First-principles data

Task: estimate the DFT (PBEsol) result for cubic AlPdNiIn (space group No. 216).
Answer: formation energy -0.46 eV per atom

Task: estimate the DFT (r2SCAN) result for NiSi2 (space group Fm-3m) (+1% biaxial strain in the (001) plane).
Answer: lowest optical phonon at the zone centre (negative if imaginary) 312.0 cm⁻¹, resistivity from phonons at 300 K (in the basal plane) 11.26 μΩ cm, resistivity from phonons at 300 K (along c) 12.13 μΩ cm, electron-phonon coupling constant λ 0.278 and electrons' mean free path at 300 K 13.87 nm
Measurements on unstrained NiSi2 (Fm-3m) find a resistivity of 50 μΩ cm and a resistivity of 50 μΩ cm (approximate).